DFT results

RhNiAl2 (Fm-3m), (110) surface, 16.6 Å film
functional: HSE06 hybrid DFT
remark: doubtful: it includes the strain energy of another functional's geometry
surface energy: 1.64 J/m2

V2FePt6 (P-62m, no. 189)
functional: r2SCAN meta-GGA
remark: not the ground state
lattice constant a: 7.420 Å
lattice constant c: 2.727 Å
density: 16.97 g/cm³
mean distance to the nearest neighbour: 2.628 Å
shortest distance between two atoms: 2.590 Å

Zr2Ru3PdSi3(010) (Amm2, no. 38), thickness t = 5.4 Å
functional: DFT (PBEsol)
surface energy: 2.54 J/m2

W5Ag, (010) film, about 14 Å thick ({100} on the underlying cubic axes), with Re for the outermost W
functional: HSE06 hybrid DFT
calculated band gap: 0.00 eV

Cs2TiF4Cl2(010) (C2/m, no. 12), thickness t = 3.4 Å
functional: DFT (PBEsol)
mean distance to the nearest neighbour: 2.238 Å
distance between the film's outermost nuclei: 2.524 Å
shortest distance between two atoms: 1.863 Å

Ag8Sn(001) (I4/mmm, no. 139), thickness t = 4.1 Å
functional: DFT (PBEsol)
remark: doubtful
density of states within about 0.2 eV of the Fermi level: 0.330 states/eV per atom

KTi3O6 (P2_1/m, no. 11)
functional: HSE06 hybrid DFT
net magnetic moment: 0.10 μB/atom

Ta2RuAl3 (P6_3/mmc, no. 194), neutral Vac_Ru center, 36-atom simulation cell, with respect to the elemental phases
functional: MACE-MPA-0 (machine-learned potential)
formation energy: 2.11 eV